First-principles data

compound, case, theory, remark, ε_vert(0→-1) − E_VBM(GaN) [eV], E_relax after vertical transition (0 → -1) [eV], ε_vert(-1→0) − E_VBM(GaN) [eV], E_relax after vertical transition (-1 → 0) [eV], ΔQ (0/-1) [amu^½ Å]
N vacancy near the interface of pseudomorphic Al0.25Ga0.75N on GaN(0001), "interface 2: N-polar GaN(000-1) against Al0.25Ga0.75N, site 0.9 Å into GaN with 1 Al and 3 Ga neighbours", HSE06, one site in one model; one charge is only metastable; this method missed its lab check, 3.85, 0.51, 2.58, 0.76, 2.9